First-principles data

| compound | space group | theory | remark | energy of mixing from Ge4RuP4 and Sn4RuP4 in the P1 structure [meV/atom] |
|---|---|---|---|---|
| Sn3GeRuP4 | P1 | PBEsol0 | doubtful: it includes the strain energy of another functional's geometry | 26.29 |